DFT results

1. FePd₆Cu (P4/mmm): DFT-PBEsol current-weighted average electron MFP ⟨ℓ⟩ at 300 K 24 nm, current polarization (j_maj − j_min)/(j_maj + j_min) 67 %
2. EuCu₅ (P6/mmm): DFT-PBEsol current-weighted average electron MFP ⟨ℓ⟩ at 300 K 11 nm, current polarization (j_maj − j_min)/(j_maj + j_min) 8 %
3. Rh₂CoSn (I4/mmm): DFT-PBEsol current-weighted average electron MFP ⟨ℓ⟩ at 300 K 15 nm, current polarization (j_maj − j_min)/(j_maj + j_min) 74 %
4. Ni₃Cu (P4/mmm): DFT-PBEsol current-weighted average electron MFP ⟨ℓ⟩ at 300 K 17 nm, current spin polarisation magnitude abs(P) 0.0 %
5. Co₄Ni (I4/m): DFT-PBEsol current-weighted average electron MFP ⟨ℓ⟩ at 300 K 67 nm, current polarization (j_maj − j_min)/(j_maj + j_min) 94 %
6. EuCu₄P₃ (P4/mmm): DFT-PBEsol current-weighted average electron MFP ⟨ℓ⟩ at 300 K 14 nm, current polarization (j_maj − j_min)/(j_maj + j_min) 46 %
7. Fe₅Pt (Cmmm): DFT-PBEsol current-weighted average electron MFP ⟨ℓ⟩ at 300 K 41 nm, current polarization (j_maj − j_min)/(j_maj + j_min) 82 %
8. CoNi₂ (Immm): DFT-PBEsol current-weighted average electron MFP ⟨ℓ⟩ at 300 K 74 nm, current polarization (j_maj − j_min)/(j_maj + j_min) 88 %
9. Co₇Pt (Fm3̄m): DFT-PBEsol current-weighted average electron MFP ⟨ℓ⟩ at 300 K 42 nm, current polarization (j_maj − j_min)/(j_maj + j_min) 90 %
10. NiAs-type CrSb (P63/mmc): DFT-PBEsol current-weighted average electron MFP ⟨ℓ⟩ at 300 K 12 nm, current spin polarisation magnitude abs(P) 0.0 %